When O6 Pt2 Zr1 (P-31m, trigonal) (temperature: 300, grain: 20) is calculated with Boltzmann equation in PET-MAD (on a structure that the potential relaxed and DFT didn't), the direction-averaged lattice thermal conductivity at 300 K from the phonon BTE with a machine-learning interatomic potential is 24.10 W m⁻¹ K⁻¹, the lattice thermal conductivity along the most conductive direction at 300 K from the Boltzmann transport equation with a machine-learned potential is 27.60 W m⁻¹ K⁻¹, the lattice thermal conductivity along the least conductive direction at 300 K (BTE, machine-learned potential) is 17.2 W m⁻¹ K⁻¹, the lattice thermal conductivity anisotropy ratio κ_max/κ_min at 300 K (BTE, machine-learned potential) is 1.60, the average lattice thermal conductivity without isotope scattering at 300 K from the Boltzmann transport equation with a machine-learned interatomic potential is 24.50 W m⁻¹ K⁻¹ and the average phonon linewidth-to-frequency ratio at 300 K from the Boltzmann transport equation with a machine-learned interatomic potential is 0.6 %. When I1 Li1 Mg2 O6 (R3, rhombohedral) is calculated with HSE06, the computed direct gap E_g^dir is 5.00 eV. When Os1 Rh2 W1 (P4/mmm, tetragonal) is calculated with r2SCAN, the computed band gap is 0.00 eV. We ran HSE06 on Bi1 O6 P1 Zn2 (Pnma, orthorhombic) and found that its computed band gap is 4.55 eV. We ran the Bethe-Salpeter equation (on r2SCAN's bands) on Ga1 O6 Sn2 Ta1 (R3, rhombohedral) (gap: G0W0) and found that its BSE binding energy of the lowest singlet exciton is 0.229 eV, its energy of the first non-dark singlet exciton relative to the lowest singlet is 0.000 meV and its ΔE_ST is 10.0 meV. We ran r2SCAN+D4 on N1 Nb1 S1 (Pmmn, orthorhombic) and found that its electron density-of-states effective mass is 1.59 m_0, its smallest splitting between the lowest and next conduction bands near the conduction band minimum is 0.16 eV, its m*_e along the lightest axis is 0.19 m_0, its CB to CB+1 separation ΔE at the CBM k-point is 0.25 eV, its hole DOS mass is 0.38 m_0 and its minimum energy spacing between the highest and second-highest valence bands near the band edge is 0.26 eV. We ran r2SCAN+rVV10 on MnI2 (manganese(II) iodide) (I-42d, tetragonal) and found that its mass density is 4.48 g/cc and its E_coh is 2.89 eV atom⁻¹. As measured, MnI2 (P-3m1) has a density of 5.01 g/cm³ and a cohesive energy of 2.64 eV per atom (heats of formation). When Mg3TeO6 (magnesium orthotellurate) (R3, rhombohedral) is calculated with r2SCAN, at 0 K, by one route, the P_s is 66.5 μC/cm2.